DFT results

Task: estimate the transition-state theory on r²SCAN+rVV10 result for RuO4 adsorbed on a full inhibitor layer of bis(dimethylamino)dimethylsilane (bound by SiMe2(NMe2)2 + H* → SiC4H12N* + C2H7N; 0.7 per nm²) on methylated amorphous SiO2 (a model of SiOCH), with 2.8 Si-CH3 and 1.4 OH per nm² (1.45 nm² cell) (remark: not checked against measurements; one patch of a glass that a learned potential made; the slab may have a lower form; with estimated vibrations).
Answer: Arrhenius activation energy of molecular desorption (250 °C) 0.45 eV, log10 of the prefactor of molecular desorption in s⁻¹ (250 °C) 15.4, log10 of the rate constant of molecular desorption in s⁻¹ (150 °C) 10.0, log10 of the rate constant of molecular desorption in s⁻¹ (250 °C) 11.1 and log10 of the rate constant of molecular desorption in s⁻¹ (350 °C) 11.8

Q: What does transition-state theory on optB88-vdW//r²SCAN+rVV10 give for MoCl5 adsorbed on a full inhibitor layer of aniline (bound by aniline + OH* → C6H6N* + H2O; 4.5 per nm²), less one molecule per cell, on a-Al2O3 slab with 7.2 surface OH per nm² (1.11 nm² periodic slab model) (remark: not checked against measurements; one patch of a glass that a learned potential made; the adsorbed precursor has a lower state, perhaps behind a barrier; the slab has a lower form; with estimated vibrations)?
A: The Arrhenius activation energy of molecular desorption (400 °C) is 0.71 eV, the log10 of the rate constant of molecular desorption in s⁻¹ (250 °C) is 9.7, the log10 of the rate constant of molecular desorption in s⁻¹ (400 °C) is 11.3 and the log10 of the rate constant of molecular desorption in s⁻¹ (550 °C) is 12.2.